First-principles data

the NiV2S4(010) surface (space group C2/m) (4.8 Å film) was studied in PBEsol, where its surface energy σ equals 0.80 J/m². Within OFR2, a neutral tantalum-on-tungsten antisite defect (Ta_{W}) in Ta3W2 (space group I4/mmm) (25-atom cell) is found to have a N(E) within ~0.4 eV of E_F of 0.956 states/eV per atom. A 2D sheet of antimony tritelluride was studied in TASK, where its EA equals 3.86 eV. Within HISS, a neutral Cu interstitial in Ba3Hf2VO9 (space group P-3m1) (30-atom cell) is found to have a total spin moment m_s of the cell of 3 μB and a highest spin moment of any atom of 1.635 μB. Within BEEF-vdW, the (10-10) surface of TaV2 (space group P63/mmc) (8.7 Å film) is found to have a N(E) within ~0.2 eV of E_F of 1.205 states/eV per atom. Within MN12-SX, thortveitite-type scandium pyrogermanate is found to have a calculated largest energy gap near the Fermi level of 6.220 eV and a calculated energy separation between the highest filled and lowest empty states of 6.220 eV. Within MS0, BiSb3Te6 (space group P21/m) (remark: doubtful: it includes the strain energy of another functional's geometry) is found to have an E_f of -0.08 eV/atom. A neutral sulfur vacancy (V_{S}) (next to 6 Ti) in ZrTi3C2S2 (space group P3m1) (32-atom cell, from the pure elements) was studied in HSE06 (remark: doubtful: it includes the strain energy of another functional's geometry), where its defect formation energy equals 3.90 eV.